Calculated properties

Formula, Space group, System, Functional, Result, experiment
Sn2GeSi5, Cmm2, -, PBEsol, bulk modulus 73 GPa, -
TiPt6Pd, "P4/mmm, No. 123", under 5 GPa, PBEsol, volume 14.6 Å³ per atom, -
TiSe2Br2, "C2/m, No. 12", -, HSE03+SOC, theoretical band gap 1.52 eV, -
L21 FeCo2Ga, -, -0.75% uniaxial strain parallel to [111], r2SCAN, net moment 1.29 μB per atom, unstrained FeCo2Ga (Fm-3m): saturation moment per atom 1.29 μB (at 4.2 or 5 K)